DFT results

| compound | functional | spacing [Å] |
|---|---|---|
| Ti(0001)/MoSi2(001) | r2SCAN+rVV10 | 1.93 |
| Pd(111)/Mo2N(001) | r2SCAN+rVV10 | 2.22 |